| crystal | space group | system | theory | d$_{min}$(Ta–N), q = +2 [Å] | displacement of Ta from the lattice site in charge state +2 [Å] | d$_{min}$(Ta–N), q = +1 [Å] | displacement of Ta from the lattice site in charge state +1 [Å] | d$_{min}$(Ta–N), q = 0 [Å] | displacement of Ta from the lattice site in charge state 0 [Å] |
|---|---|---|---|---|---|---|---|---|---|
| GaAl7N8 | Cm | Ta on Al's site, an ordered alloy, on the 4b site with 4 N neighbours at a mean 1.89 Å | DFT-HSE06 | 1.92 | 0.05 | 1.95 | 0.16 | 2.03 | 0.29 |